DFT results

rhombohedral SnTiPbSrO6 (R3m, no. 160) by HSE (remark: doubtful: it includes the strain energy of another functional's geometry) => energy of mixing from Pb2TiSnO6 and Sr2TiSnO6 in the R3m structure 4.480 meV/atom